Computed values

a-SiO2 with OH coverage of 4.1 nm⁻², B atom (bonded to 3 Cl, and to O of the surface) of intact adsorbed BCl3, coverage 0.69 per nm²
functional: r2SCAN ΔSCF on r2SCAN+rVV10 geometries
remark: not checked against measurements; one small patch, and a learned potential made the glass; the surface is metastable, as it has a lower form
ΔEB(B 1s) relative to B bound to 3 Cl in BCl3(g): -0.87 eV
initial-state term of ΔEB(B 1s) relative to B attached to 3 Cl in BCl3 gas: -0.06 eV
final-state component ΔE_final of the B 1s shift from B bonded to 3 Cl in BCl3 gas: -0.81 eV

c-BN, complex of an oxygen dopant on a nitrogen site and a nitrogen vacancy, charge 0, atom: B with 2 N at 1.69 Å and 1 B at 1.71 Å, 2.4 Å from the defect
functional: r2SCAN ΔSCF
remark: such values missed their lab check, which had only other elements
B 1s XPS chemical shift relative to the defect-free host: -2.08 eV
B 1s BE shift due to initial-state effects, relative to the perfect lattice: -1.02 eV
final-state contribution to the B 1s core-level shift relative to the perfect crystal: -1.06 eV